First-principles data

formula & space group & system & functional & remark & result & experiment \\
\hline
MoAlGe & P3$_2$12, No. 153 & $\mathrm{Sb_{Ge}}$ defect, 1 of 9 replaced & PBE & doubtful: it includes the strain energy of another functional's geometry & substitution energy E$_{sub}$ 0.7 eV & - \\
Ta$_3$Te$_5$S & - & 2D form & PET-MAD-S 1.6 (machine-learned potential) & - & formation enthalpy -0.5 eV per atom & - \\
face-centered cubic nickel & - & (111)-oriented surface, 4.0 Å thick layer & PW91 & - & average DOS within approximately ±0.2 eV of the Fermi level 1.998 states/eV per atom; spin polarization P close to the Fermi level -81.72 %; maximum site-projected spin moment 0.706 Bohr magnetons & - \\
TiVSi$_4$ & P2/c, No. 13 & (001)-oriented surface, 8.1 Å thick layer & r2SCAN+rVV10 & - & WF 4.2 eV & - \\
ZrMoSe$_4$ & Cm, No. 8 & 2D form, number of layers: 2 & PBE+D3(BJ) & - & average DOS within approximately ±0.2 eV of the Fermi level 0.550 states/eV per atom & - \\
D022 TiAl3 & I4/mmm & (100) surface, 3.8 Å film & EAM (force field) & - & surface energy σ 1.0 J/m^2 & - \\
tetragonal zircon BiVO4 & I41/amd & (110) surface, 10.3 Å film & r2SCAN & - & EA 5.1 eV & - \\
theta-alumina & - & (100)-oriented surface, 17.4 Å thick layer & PBEsol & - & calculated band gap E$_g$ 4.1 eV & bulk Al2O3 (θ, C2/m): band gap 7.4 eV \\
InGaAlAs$_3$ & P3m1, No. 156 & (11$\bar{2}$0)-oriented surface, 4.2 Å thick layer & revPBE+D3(BJ) & doubtful: it includes the strain energy of another functional's geometry & surface energy σ 0.7 J/m^2 & - \\
Sn2Ge3Si7 & P3m1 & neutral Ge vacancy (site 2 of 3), 36-atom cell, from the pure elements & LDA & doubtful: it includes the strain energy of another functional's geometry & defect formation enthalpy ΔH$_f$ 3.3 eV & - \\
FePtNi6 & P4/mmm & neutral Fe vacancy, 32-atom cell, from the pure elements & PET-OMat-S (machine-learned potential) & - & defect formation enthalpy ΔH$_f$ 1.9 eV & - \\
InGaAl2 & Pm & - & PBEsol & - & mass density 5.169 g/cc; ⟨d$_{NN}$⟩ 2.804 Å; lattice parameter a 5.122 Å; lattice parameter b 3.018 Å; c lattice constant 10.14 Å; cell angle beta (conventional cell) 102.3 ° & - \\
cubic barium yttrium tantalate & - & (110)-oriented surface, 9.0 Å thick layer & PBE & - & surface energy σ 1.3 J/m^2 & - \\
InAlSb2 & P3m1 & (11-20) surface, 4.5 Å film & PBEsol & - & EA 3.8 eV & - \\
niobium diarsenide & C2/m, No. 12 & (100)-oriented surface, 12.3 Å thick layer & rSCAN & - & WF 4.9 eV & - \\
orpiment (As2S3) & P21/c & sheet, 1 layer & LDA & - & IP 6.1 eV & - \\
InAlP$_2$ & P3m1, No. 156 & (11$\bar{2}$0)-oriented surface, 6.0 Å thick layer & LDA & - & EA 4.7 eV & - \\
Ga$_2$TeSe & P6$_3$mc, No. 186 & 2D form, number of layers: 3 & PBE+D3(BJ) & - & CBM effective mass 0.14 m_e & - \\
SrPbTiSnO$_6$ & R3m, No. 160 & - & PBE & - & CBM effective mass 0.83 m_e & - \\
RuCoNiCu & I$\bar{4}$m2, No. 119 & - & SevenNet-0 (machine-learned potential) & - & formation enthalpy 0.2 eV per atom & - \\
Cd$_2$HgS$_2$Te & P3m1, No. 156 & (11$\bar{2}$0)-oriented surface, 4.3 Å thick layer & HSEsol & - & calculated band gap E$_g$ 2.6 eV & - \\
β-gallium nitride & - & (110)-oriented surface, 8.1 Å thick layer & HSE06@PBE & - & EA 3.9 eV & GaN (P63mc): electron affinity 4.1 eV \\
Si$_2$GeSn & P3m1, No. 156 & (11$\bar{2}$0)-oriented surface, 4.1 Å slab, dangling bonds saturated with H & PBEsol & - & IP 5.5 eV & - \\
lead sulfite & P2$_1$/m, No. 11 & (010)-oriented surface, 8.1 Å thick layer & PBE+rVV10L & - & IP 6.0 eV & - \\